Calculated properties

Compound & Space group & System & Theory & Remark & Result \\
\hline
IrP3O9 & P-1, no. 2 & - & HSE06 & - & net spin moment 0.00 μB per atom \\
BaSn2P2 & R-3m, no. 166 & - & r2SCAN, without spin-orbit coupling & - & electron effective mass m* 0.32 mₑ \\
ZnPt3O6 & Cmmm & - & HSE06 & - & static k value 12.8 \\
In2Si2O7 (indium pyrosilicate) & P2_1/c, no. 14 & - & r²SCAN & - & shear modulus G 70 GPa; Young's modulus E 182 GPa \\
GeTeS & P2_1/c, no. 14 & temperature: 300 & Boltzmann equation in the hybrid HSE06+D3 & relaxed again to a volume 8% smaller than its try's & HSE06-BTE ⟨κ_l⟩ at room temperature 1.29 W/(m·K); smallest principal value of the HSE06 BTE lattice thermal conductivity tensor at room temperature 0.76 W/(m·K); HSE06 Boltzmann-transport lattice thermal conductivity anisotropy (highest/lowest direction) at room temperature 2.50; HSE06-BTE average phonon linewidth normalized by frequency at room temperature 2.01 %; relative coherence contribution to the lattice thermal conductivity at room temperature (BTE, HSE06) 7.03 % \\
Cu2ZnSiSe2S2(101) surface & P1, no. 1 & - & r²SCAN & - & surface energy γ 0.45 J/m² \\
CrTaO4 & I41md & - & r²SCAN & - & phonon mean free path at 50% cumulative lattice thermal conductivity at room temperature (BTE, r2SCAN) 79.8 nm; four-phonon scattering rate of heat-carrying phonons normalized to their total rate at room temperature (Boltzmann equation, r2SCAN functional) 4.0 % \\
ilmenite-type cadmium metastannate & - & - & phonons at Γ and the response to a field (r2SCAN) & - & ε_static as supplied to AMSET 11.6; polar phonon effective energy ħω_eff 60 meV \\
Zr4ZnSi & P4/mcc, no. 124 & - & r²SCAN & - & signed spin polarisation of the current (majority +, minority −) 0.00 %; ω_p,min over all directions 2.88 eV; highest Drude plasma frequency along any direction 3.89 eV; ρ_0λ 14.4 10⁻¹⁶ Ω m²; resistivity × electron MFP, best axis 10.9 10⁻¹⁶ Ω m²; worst-axis ρλ product 17.2 10⁻¹⁶ Ω m² \\
Sb2Se2S & R-3m, no. 166 & element: Sb & r2SCAN+rVV10, harmonic & - & RMS displacement of Sb along one axis at 298 K (r2SCAN) 0.136 angstrom \\
Ba2PdSn6 & P-3m1, no. 164 & - & r²SCAN & - & shear modulus G 21 GPa; Young's modulus E 53 GPa \\
CuGaBr4 & P-42c & - & r²SCAN & - & ε_elec from r2SCAN 3.89 \\
ecandrewsite (zinc metatitanate) & - & - & r²SCAN & - & κ_L along a at room temperature (BTE, r2SCAN) 6.45 W/(m·K); lattice thermal conductivity along the b axis at room temperature (BTE, r2SCAN) 6.45 W/(m·K); phonon thermal conductivity along the c axis at room temperature from r2SCAN Boltzmann transport calculations 5.23 W/(m·K); phonon mean free path at 50% cumulative lattice thermal conductivity at room temperature (BTE, r2SCAN) 32.6 nm; direction-averaged phonon thermal conductivity of the isotopically pure crystal at room temperature from the Boltzmann transport equation with r2SCAN 6.09 W/(m·K); four-phonon scattering rate of heat-carrying phonons normalized to their total rate at room temperature (Boltzmann equation, r2SCAN functional) 14.0 % \\
LiPd2In4 & P4/mmm & - & r²SCAN & - & ΔH_f -0.51 eV per atom \\
In3GaN4 & Cm, no. 8 & temperature: 900, bands: hse06, doping: 19 & Boltzmann transport at a constant relaxation time (r2SCAN's bands fitted to HSE06's, with spin-orbit coupling) & - & Seebeck coefficient at 900 K and an electron concentration of 10¹⁹ cm⁻³ in the constant relaxation time approximation -172 uV/K; electron inertial (conductivity) effective mass at 900 K for n = 10¹⁹ cm⁻³ 0.14 mₑ; complexity factor at 900 K under 10¹⁹ cm⁻³ electron doping 0.7; maximum n-type power factor at 900 K (τ = 10 fs) 6.1 μW/(cm K²); (S²σ)_max for electron doping along the highest-PF axis (CRTA, τ = 10 fs, T = 900 K) 6.5 μW/(cm K²); best-to-worst-axis S²σ ratio at 900 K, at the electron concentration that maximises the best-axis S²σ 1.1 \\
K2Sn2S5(110) surface & C2/c, no. 15 & - & r2SCAN+rVV10 & - & surface energy γ 0.29 J/m² \\
Sc5SbSe5 & C2/m & - & r²SCAN & - & shear modulus G 46 GPa; Young's modulus E 113 GPa \\
Ta2V3Si(10-11) surface & P6_3/mmc, no. 194 & - & r²SCAN & - & surface energy γ 2.79 J/m² \\
Zr4N & P-3m1 & - & r²SCAN & - & density ρ 6.56 g/cm^3; ΔE vs. competing phases 55 meV atom⁻¹; atomisation energy per atom 6.28 eV per atom; electronic DOS g(E_F) 0.92 per eV per atom \\
ErNi4As2 & P4_2/mnm, no. 136 & - & PBEsol & - & phonon-limited resistivity along the most conductive direction at room temperature 19.03 μΩ-cm; electrical resistivity anisotropy ratio (max/min) 2.53; phonon contribution to the electrical resistivity at 77 K (Ziman formula) 4.71 μΩ-cm; temperature coefficient of the phonon-limited resistivity at room temperature 0.365 % per K; Drude relaxation time at room temperature 18.5 fs; ħω_p (PBEsol) 2.88 eV \\
Ag2MnGeS4 & I-4, no. 82 & - & HSE06 & - & calculated energy band gap 2.32 eV \\
La9Co2Pb3(01-12) surface & P-3m1, no. 164 & NM calculation & r²SCAN & - & work function φ 2.41 eV \\
Y2Si3 & Imm2, no. 44 & - & r²SCAN & - & signed spin polarisation of the current (majority +, minority −) 0.00 %; ω_p,min over all directions 1.88 eV; highest Drude plasma frequency along any direction 2.91 eV; ρ_0λ 38.1 10⁻¹⁶ Ω m²; resistivity × electron MFP, best axis 28.3 10⁻¹⁶ Ω m²; worst-axis ρλ product 64.3 10⁻¹⁶ Ω m² \\
MgTe (magnesium telluride) & F-43m, no. 216 & - & Slack's formula on r2SCAN's elastic constants & - & lattice thermal conductivity estimated with the Slack equation at room temperature 2.9 W/(m·K) \\